Co₂Al (No. 194) / BEEF-vdW / density of states within about 0.2 eV of the Fermi level 1.701 states/eV per atom / spin polarisation near the Fermi level -66.32 % / largest spin moment on one atom 1.317 μB
Sc₂TiO (No. 194), (0001) plane strained biaxially by -1% / rev-vdW-DF2+U / density of states within about 0.2 eV of the Fermi level 0.785 states/eV per atom
Y₂Pt₃PdSn₂ (No. 156) / r2SCAN+SOC / density of states within about 0.2 eV of the Fermi level 0.422 states/eV per atom
ScGe2 (Cmcm), +3.38% shear strain between [100] and [001] / DFT-HSE06 / density of states within about 0.2 eV of the Fermi level 0.318 states/eV per atom / energy relative to the unstrained cell 5.440 meV/atom / shear stress 2.899 GPa
Be₂Ge (No. 225) / DFT (LDA) / density of states within about 0.2 eV of the Fermi level 0.084 states/eV per atom / shear modulus (Hill average) 56.18 GPa / Young's modulus (Hill average) 142.6 GPa / elastic constant C11 149.8 GPa / elastic constant C12 79.69 GPa / elastic constant C44 77.12 GPa
YCrNi6 (P4/mmm) / DFT-PBEsol / density of states within about 0.2 eV of the Fermi level 0.769 states/eV per atom / spin polarisation near the Fermi level 78.81 % / largest spin moment on one atom 1.557 μB / orbital moment of the most magnetic element 0.002 μB / shear modulus (Hill average) 77.99 GPa / Young's modulus (Hill average) 203.3 GPa
Hf4InGa (Cmmm), +2.4% uniaxial strain along [010], other dimensions held / DFT (LDA) / density of states within about 0.2 eV of the Fermi level 0.440 states/eV per atom
Zr2Au4Cd3 (C2/m) / DFT-PBEsol (remark: doubtful: it relaxed to a cell whose proportions differ from the given one's by over 8%) / density of states within about 0.2 eV of the Fermi level 0.432 states/eV per atom
Sr₂PtO₂F₂ (No. 139) / DFT-PBEsol / density of states within about 0.2 eV of the Fermi level 0.406 states/eV per atom
MgGa₆Al (No. 123) / DFT (LDA) / density of states within about 0.2 eV of the Fermi level 0.370 states/eV per atom
TiMoReSe₆ (No. 8) / r2SCAN+rVV10 / density of states within about 0.2 eV of the Fermi level 0.225 states/eV per atom
Sc₅Al (No. 189) / DFT-HSE06 / density of states within about 0.2 eV of the Fermi level 1.015 states/eV per atom
TiNbNiSi3 (Amm2) / BEEF-vdW / density of states within about 0.2 eV of the Fermi level 0.651 states/eV per atom
In4NAs3 (Pmm2), on the lattice of In4NP3 / DFT-PBEsol / density of states within about 0.2 eV of the Fermi level 0.049 states/eV per atom
AgCu (No. 123), [110] axis strained uniaxially by -0.75% / DFT-PBEsol / density of states within about 0.2 eV of the Fermi level 0.285 states/eV per atom / mean Fermi velocity 10.04 10⁵ m/s / energy relative to the unstrained cell 0.137 meV/atom / uniaxial stress, positive in tension -0.505 GPa
TiNb₂Ru₄Al (No. 166), (0001) plane strained biaxially by -2% / r2SCAN+D3(BJ)-ATM / density of states within about 0.2 eV of the Fermi level 0.296 states/eV per atom / energy relative to the unstrained cell 16.25 meV/atom / mean in-plane stress, positive in tension -9.059 GPa
RuPt₃Al₄ (No. 123) / DFT-r2SCAN / density of states within about 0.2 eV of the Fermi level 0.252 states/eV per atom
MoRh (No. 123), (001) plane strained biaxially by -0.8% / LAK / density of states within about 0.2 eV of the Fermi level 0.483 states/eV per atom / mean Fermi velocity 7.759 10⁵ m/s
beta′-TaRu, [001] axis strained uniaxially by +1.5% / DFT (LDA) / density of states within about 0.2 eV of the Fermi level 1.006 states/eV per atom / mean Fermi velocity 5.098 10⁵ m/s / energy relative to the unstrained cell 2.446 meV/atom / uniaxial stress, positive in tension 3.627 GPa
Mg2AlSi2 (Immm) / DFT-r2SCAN / density of states within about 0.2 eV of the Fermi level 0.311 states/eV per atom
Ni₃Co₃Ga₂ (No. 47) / TASK / density of states within about 0.2 eV of the Fermi level 0.828 states/eV per atom / spin polarisation near the Fermi level -66.49 % / largest spin moment on one atom 1.754 μB
In₂B₂PSb₃ (No. 115) / N12 / density of states within about 0.2 eV of the Fermi level 0.087 states/eV per atom / shear modulus (Hill average) 34.46 GPa / Young's modulus (Hill average) 88.99 GPa / elastic constant C11 114.4 GPa / elastic constant C12 46.39 GPa / elastic constant C13 49.76 GPa
Ti3Fe4Sn (P4/mmm), on the lattice of Ti3Fe4Ga / DFT-HSE06 / density of states within about 0.2 eV of the Fermi level 0.070 states/eV per atom
Cr₂NiB₂ (No. 71) / WC / density of states within about 0.2 eV of the Fermi level 0.577 states/eV per atom